First-principles data

r2SCAN meta-GGA gives ZnPtNbLi (F-43m) an E<sub>f</sub> of -0.52 eV/atom.
TM gives AlCo<sub>3</sub>Rh<sub>3</sub>Ta (Amm2) (remark: doubtful: it includes the strain energy of another functional's geometry) an E<sub>f</sub> of -0.27 eV/atom.
r²SCAN+D3(BJ) predicts that Si<sub>2</sub>H<sub>2</sub>Cl<sub>4</sub> (P2<sub>1</sub>/c) has an E<sub>f</sub> of -0.90 eV/atom.
HSE06 hybrid DFT predicts that MoHf<sub>4</sub> (Fmmm) has an E<sub>f</sub> of 0.20 eV/atom.
SevenNet-0 (machine-learned potential) predicts that GaMnPdBa (R3m) has an E<sub>f</sub> of -0.30 eV/atom.
PET-OMat-S (machine-learned potential) predicts that Cd<sub>2</sub>Ge<sub>3</sub> (C2/m) has an E<sub>f</sub> of 0.23 eV/atom.
PET-OMat-S (machine-learned potential) predicts that GaInZnSe<sub>2</sub>Te<sub>2</sub> (C2) has an E<sub>f</sub> of -0.50 eV/atom.
RPA@r²SCAN gives TiZn<sub>6</sub>O<sub>8</sub> (Fm-3m) an E<sub>f</sub> of -1.91 eV/atom.
PET-OMAD-S (machine-learned potential) gives Hf3Pt5 (Pbam) an E<sub>f</sub> of -1.03 eV/atom.
HSE06+D3(BJ) predicts that Zr<sub>3</sub>S<sub>4</sub>Te<sub>2</sub> (P3m1) (remark: doubtful: it includes the strain energy of another functional's geometry) has an E<sub>f</sub> of -1.55 eV/atom.
RPA@r²SCAN gives TiSi2-type Al<sub>2</sub>Ru an E<sub>f</sub> of -0.72 eV/atom.
MACE-MPA-0 (machine-learned potential) predicts that PdUAs<sub>2</sub> (P4/nmm) has an E<sub>f</sub> of -0.65 eV/atom.
PET-OMat-S (machine-learned potential) gives AlCuMg<sub>2</sub>Te<sub>4</sub> (I-42m) an E<sub>f</sub> of -0.59 eV/atom.
r2SCAN meta-GGA predicts that LiVC2O6 (R-3) has an E<sub>f</sub> of -1.95 eV/atom.
AM05 gives SnCa<sub>2</sub>Ba (Cmcm) (remark: doubtful: it includes the strain energy of another functional's geometry) an E<sub>f</sub> of -0.44 eV/atom.
GGA-PBEsol gives In<sub>7</sub>P<sub>5</sub>Sb<sub>2</sub> (R3m) an E<sub>f</sub> of -0.12 eV/atom.